Calculated properties

formula, space group, system, functional, remark, isotropic ¹⁷O hyperfine constant A_iso [MHz], anisotropic ¹⁷O hyperfine coupling constant b (A∥ = a + 2b) [MHz]
quartz (silica), P3_221, "defect pair of P substituting for Si and C substituting for O (P_Si–C_O), charge 0, spin 1/2, about C1 symmetry, nucleus: O with 1 P at 1.57 Å and 1 Si at 1.64 Å, 2.65 Å from the atom with the most spin", r²SCAN on HSE06 geometries, in a test radical the isotropic part was over 25% off the all-electron value, -29.6, -6.84